Simulation summary

Crystal, Space group, Case, Method, Remark, Formation energy from the elements [eV atom⁻¹], lab value
BaBeTe2, R-3m, -, WC, -, -0.62, -
Sc3AlIn2N6, C2/m, -, PBE, doubtful: it includes the strain energy of another functional's geometry, -0.97, -
AlRuO3, Pm-3m, -, r2SCAN, not the ground state, -1.42, -
NbNi, P-6m2, -, SevenNet-0 (machine-learned potential), -, 0.07, NbNi (phase not stated): formation enthalpy = -45.2 kJ/mol
InAlSe3, R3c, -, PBE, -, -0.60, -
Sb4Se3Te3, P2/m, -, r2SCAN+D3(BJ), doubtful: it includes the strain energy of another functional's geometry, -0.19, -
OsRu3B8, Amm2, -, r2SCAN, -, -0.30, -
HfZr3C2N2, Cm, -, PET-MAD-S 1.6 (machine-learned potential), -, -1.60, -
CuGe2, I4/mcm, started as Fmmm, PBE, doubtful: it includes the strain energy of another functional's geometry, 0.16, -
ordered W0.5Mo0.5Se2, P-3m1, -, r2SCAN+rVV10, doubtful: it includes the strain energy of another functional's geometry, -0.67, -
Mn3S2Te, P3m1, -, PBE, not the ground state, -0.31, -
Mo3Ni3B, Fd-3m, -, PBE, -, -0.06, -
HfSi3C2Ge2, P3m1, -, r2SCAN, doubtful: it includes the strain energy of another functional's geometry, 0.09, -
K2NaBiF6, P4/mmm, -, PBE+D4, -, -2.57, -
HfVN2, P-3m1, -, revPBE, doubtful: it includes the strain energy of another functional's geometry, -1.13, -
In2AsAlN4, I-4, -, MACE-MPA-0 (machine-learned potential), -, -0.06, -
4H-carborundum, P63mc, started as P63mc (form 1), SevenNet-l3i5+D3(BJ) (machine-learned potential), -, -0.31, formation enthalpy = -66.6 kJ/mol (4H)
HfGeSi4N8, Pm, -, SevenNet-l3i5+D3(BJ) (machine-learned potential), -, -1.04, -
VW2N3, R32, R32 order with 42% unlike pairs, LDA, -, -0.95, -
HfSi5N8, I-4, -, PBEsol, doubtful: it includes the strain energy of another functional's geometry, -1.14, -
MnFe2Pd3, P4/mmm, -, PBE, -, -0.08, -
AgZn2InSe4, Pm, -, LDA, -, -0.46, -
AgSe2NbO7, Cmcm, -, MACE-MPA-0+D3(BJ) (machine-learned potential), -, -1.42, -
ordered AgI0.75Cl0.25, Pm-3m, -, PBE+D3, doubtful: it includes the strain energy of another functional's geometry, -0.42, -
ordered Sn0.5Si0.5O2, Cc, -, r2SCAN+rVV10, doubtful: it includes the strain energy of another functional's geometry, -2.22, -
ScInSn, F-43m, -, PET-MAD-S 1.6 (machine-learned potential), -, -0.01, -
Nd5Cr2C6, R-3m, -, PBE, -, 0.43, -
VZr3N4, Cmmm, -, PET-OMat-S (machine-learned potential), -, -1.56, -
ordered Hf0.25Ti0.75Si2, C222, -, PBE, doubtful: it includes the strain energy of another functional's geometry, -0.52, -
Pb3CdTe4, R-3m, -, PBE, doubtful: it includes the strain energy of another functional's geometry, -0.36, -
Sr3Hf2SnO9, P4/mmm, -, SCAN, doubtful: it includes the strain energy of another functional's geometry, -3.32, -
WMoSSe3, Cm, -, PBE+D3(BJ), -, -0.71, -